Relaxed structures from a DFT study of these cases:
- bis(ethylcyclopentadienyl)ruthenium adsorbed on a full inhibitor layer of (dimethylamino)dimethyl(3,3,3-trifluoropropyl)silane (bound by SiMe2(C2H4CF3)(NMe2) + H* → SiC5H10F3* + C2H7N; 2.1 per nm²) on amorphous SiO2 with 4.1 OH per nm²
- the reaction O-H* + Ru(EtCp)2 → O-Ru(EtCp)* + EtCpH (Ru(EtCp)2 = bis(ethylcyclopentadienyl)ruthenium) at a full inhibitor layer of (dimethylamino)dimethyl(3,3,3-trifluoropropyl)silane (bound by SiMe2(C2H4CF3)(NMe2) + H* → SiC5H10F3* + C2H7N; 2.1 per nm²) on amorphous SiO2 with 4.1 OH per nm²
- the reaction O-[C5H10F3Si]* + Ru(EtCp)2 → O-Ru(EtCp)* + [C5H10F3Si]EtCp (Ru(EtCp)2 = bis(ethylcyclopentadienyl)ruthenium) at a full inhibitor layer of (dimethylamino)dimethyl(3,3,3-trifluoropropyl)silane (bound by SiMe2(C2H4CF3)(NMe2) + H* → SiC5H10F3* + C2H7N; 2.1 per nm²) on amorphous SiO2 with 4.1 OH per nm²
- bis(ethylcyclopentadienyl)ruthenium adsorbed on a full inhibitor layer of (dimethylamino)dimethyl(3,3,3-trifluoropropyl)silane (bound by SiMe2(C2H4CF3)(NMe2) + H* → SiC5H10F3* + C2H7N; 2.1 per nm²), less one molecule per cell, on amorphous SiO2 with 4.1 OH per nm²
- the reaction O-H* + Ru(EtCp)2 → O-Ru(EtCp)* + EtCpH (Ru(EtCp)2 = bis(ethylcyclopentadienyl)ruthenium) at a full inhibitor layer of (dimethylamino)dimethyl(3,3,3-trifluoropropyl)silane (bound by SiMe2(C2H4CF3)(NMe2) + H* → SiC5H10F3* + C2H7N; 2.1 per nm²), less one molecule per cell, on amorphous SiO2 with 4.1 OH per nm²
- the reaction O-[C5H10F3Si]* + Ru(EtCp)2 → O-Ru(EtCp)* + [C5H10F3Si]EtCp (Ru(EtCp)2 = bis(ethylcyclopentadienyl)ruthenium) at a full inhibitor layer of (dimethylamino)dimethyl(3,3,3-trifluoropropyl)silane (bound by SiMe2(C2H4CF3)(NMe2) + H* → SiC5H10F3* + C2H7N; 2.1 per nm²), less one molecule per cell, on amorphous SiO2 with 4.1 OH per nm²

They can include metastable forms and reference structures, such as a clean host or a free molecule. Learned potentials proposed many of the starting structures, and made any amorphous part.

A slab (C12F3H29O60RuSi30), relaxed in r2SCAN+rVV10 with the first 34 atoms held:
135
Lattice="12.0481 0 0 -0.1842 12.0409 0 0 0 30" pbc="T T F"
H 6.495 8.504 6
H 1.397 2.37 6.221
H 5.891 4.253 6.189
H 11.44 11.547 6.235
O 0.269 11.591 6.618
O 0.771 2.226 6.933
O 8.161 3.645 7.092
H 10.633 4.226 7.212
Si 6.606 3.958 7.436
Si 6.571 8.685 7.449
Si 0.771 0.764 7.654
O 7.192 10.182 7.744
H 2.94 4.14 7.884
Si 9.444 3.98 8.027
O 5.941 2.668 8.148
O 7.549 7.546 8.092
O 5.076 8.57 8.086
O 2.237 0.405 8.21
O 6.488 5.182 8.481
O 9.145 0.083 8.704
O 11.695 0.874 8.784
O 9.067 5.368 8.81
O 3.884 10.753 8.875
O 9.703 2.679 8.951
Si 7.654 6.183 8.968
Si 7.948 10.878 9.001
Si 3.326 0.06 9.346
Si 10.2 1.178 9.301
Si 4.285 9.267 9.312
O 8.806 9.659 9.647
O 2.968 8.441 9.835
O 6.863 11.426 10.101
O 5.329 9.28 10.562
O 2.308 11.819 10.685
Si 3.026 4.286 9.328
O 3.015 5.883 9.458
O 4.473 1.163 9.662
Si 5.374 2.51 9.671
O 4.398 3.747 9.992
O 1.822 3.562 10.141
O 7.347 6.411 10.544
Si 2.847 7.016 10.564
O 6.545 2.608 10.804
O 10.356 1.098 10.901
Si 9.176 9.48 11.219
O 1.403 6.772 11.266
O 10.645 10.044 11.493
O 11.754 3.266 11.558
O 4.123 7.026 11.578
Si 1.323 3.291 11.66
O 9.027 7.964 11.707
Si 7.093 11.504 11.707
O 9.061 3.175 11.786
Si 10.472 2.356 11.924
Si 4.973 8.384 11.909
O 7.987 0.855 12.044
Si 7.627 2.43 12.006
Si 7.697 7.069 11.978
Si 1.993 0.27 12.131
O 8.111 10.323 12.107
O 1.968 1.902 12.229
O 0.305 11.811 12.343
O 6.41 7.948 12.482
O 1.757 4.553 12.618
Si 1.185 6.082 12.722
O 5.83 11.399 12.726
Si 11.409 10.597 12.799
O 4.026 9.23 12.907
O 8.051 6.054 13.175
O 2.713 11.551 13.234
O 11.723 6.032 13.318
O 0.23 9.335 13.317
O 10.748 1.816 13.411
O 7.126 2.764 13.509
O 1.925 7.154 13.713
O 10.386 11.235 13.893
Si 3.337 10.248 13.964
H 7.519 9.775 14.145
Si 1.099 8.43 14.342
Si 5.888 11.378 14.374
Si 10.312 0.698 14.501
Si 8.309 6.527 14.735
O 7.132 10.394 14.799
O 8.781 1.019 14.855
F 3.611 1.763 14.856
Si 7.422 1.912 14.888
Si 11.409 6.274 14.916
O 7.962 8.063 14.914
O 2.245 9.451 14.879
O 4.503 10.779 14.941
O 6.263 0.783 15.021
H 1.411 3.039 15.18
O 9.835 6.194 15.154
O 0.02 7.733 15.343
H 4.917 7.246 15.51
O 7.412 5.535 15.702
O 0.075 5.128 15.784
H 6.486 5.791 15.751
H 0.036 0.587 15.865
F 2.074 0.631 15.899
O 11.168 0.877 15.863
C 2.862 1.756 15.968
H 2.738 3.838 15.996
H 7.458 3.853 15.999
C 2.037 3.002 16.075
O 7.394 2.888 16.152
H 3.647 6.228 16.215
C 4.28 7.101 16.39
H 3.629 7.974 16.445
Ru 7.229 9.085 16.511
F 3.683 1.564 17.012
C 1.196 3.083 17.346
H 9.987 3.489 17.34
H 0.539 2.213 17.415
Si 0.128 4.629 17.366
H 4.736 9.908 17.611
H 5.686 6.021 17.653
C 5.108 6.949 17.664
H 9.825 5.148 17.92
C 6.04 8.092 17.919
C 5.695 9.498 17.894
C 10.458 4.258 17.958
H 1.941 6.187 18.003
H 1.844 3.066 18.227
H 0.363 6.911 18.299
C 7.419 7.994 18.301
C 6.846 10.253 18.253
H 6.917 11.33 18.286
C 0.931 5.98 18.365
H 7.976 7.075 18.412
H 4.43 6.862 18.523
C 7.922 9.329 18.469
H 8.941 9.598 18.706
H 10.467 3.895 18.989
H 1.004 5.704 19.419

A molecule (C12F3H19Si), relaxed in r2SCAN+rVV10:
35
C12F3H19Si
Si 1.213 -0.525 -0.329
C 3.021 -0.936 -0.087
H 3.668 -0.194 -0.561
H 3.256 -1.907 -0.529
H 3.282 -0.979 0.971
C 0.787 -0.79 -2.134
H -0.252 -0.564 -2.376
H 1.418 -0.169 -2.774
H 0.97 -1.832 -2.409
F -3.319 -2.897 0.853
C -2.026 -2.787 1.228
F -2.025 -2.434 2.53
F -1.494 -4.026 1.159
C -1.287 -1.8 0.369
C 0.178 -1.648 0.767
H -1.395 -2.15 -0.661
H -1.819 -0.851 0.456
H 0.244 -1.276 1.794
H 0.661 -2.631 0.762
C 0.939 1.315 0.149
C -0.519 1.606 0.264
C -1.475 1.708 -0.88
C -0.987 2.621 -2.006
C -0.809 1.762 1.585
C 0.399 1.662 2.367
C 1.449 1.45 1.536
H 1.48 1.886 -0.612
H -1.682 0.717 -1.304
H -2.431 2.072 -0.496
H -1.737 2.704 -2.793
H -0.073 2.233 -2.459
H -0.775 3.623 -1.628
H -1.797 1.944 1.987
H 0.449 1.749 3.444
H 2.487 1.343 1.816
